Calculated properties

| Formula | Symmetry | Case | Functional | Remark | Density of states within about 0.4 eV of the Fermi level [states/eV per atom] |
|---|---|---|---|---|---|
| B20 CrSi | - | - | revTPSS | - | 0.975 |
| TaWN2 | Pmm2, No. 25 | C substituting for N (next to 6 Ta), 1-in-12 replacement | r2SCAN+D3(BJ) | - | 0.344 |
| CuGaS2 | R-3m, No. 166 | - | vdW-DF | - | 0.356 |
| PtPdGeSi | Pm, No. 6 | Ga substituting for Ge (site 2 of 2), with 25% gallium | PBE | - | 0.262 |
| CsBi2 | Fd-3m | Sb substituting for Bi, 6.25% Sb | PBE | doubtful: differences from other cells or methods may come from unequal k-meshes, smearings or other settings | 0.377 |
| CoNi2Si6 | Immm, No. 71 | Cu substituting for Si (next to 2 Co and 2 Ni), 1-in-24 replacement | PBEsol | - | 0.210 |
| W | Im-3m | Nb substituting for W, 6.25% Nb | PBE | doubtful: the k-mesh, or the interpolation on it, may be too coarse | 0.445 |
| CaCu5-type SrPt5 | - | - | rSCAN | - | 0.656 |
| CoNiSi4 | C2/m, No. 12 | - | r2SCAN+rVV10 | - | 0.167 |
| HfTa2Nb3N6 | Pm, No. 6 | neutral C interstitial defect, supercell of 24 atoms | r2SCAN | - | 0.221 |
| PdNiGeSi | P21/m, No. 11 | neutral vacancy on the Ge sublattice, supercell of 32 atoms | PBE | - | 0.347 |
| rock-salt HfN | Fm-3m | Sn substituting for Hf, 12.5% Sn | PBEsol | - | 0.314 |